We ran r²SCAN+rVV10 on a slab model of the monoclinic Hf0.5Zr0.5O2 (111) surface (P21/c, free-standing, 10 cation layers) (Hf planes alternating with Zr planes, no capping or adsorbates) (remark: not checked against measurements) and found that its surface stress along the cell's 7.29 Å edge (positive if tensile) is 4.65 N/m, its surface stress perpendicular to the cell's 7.29 Å edge (positive if tensile) is 1.92 N/m and its magnitude of the shear surface stress along the cell's 7.29 Å edge is 1.41 N/m.